DFT results

At the rev-vdW-DF2 level, Ru(cyclo[C(CH(CH2)(CH3))CHCHC(CH3)CHCH])(chd) adsorbed on Ru(10-15) (chd: 1,3-cyclohexadiene) (remark: this method missed its lab check) shows a formation energy (reference species: Ru(s), CH₄(g), H₂(g)) of 10.93 eV.